Simulation summary

* VGe₂ [No. 180], (11-20) slab, 6.3 Å thick: HSE06 hybrid DFT (remark: doubtful: it includes the strain energy of another functional's geometry) surface formation energy 1.42 J m⁻²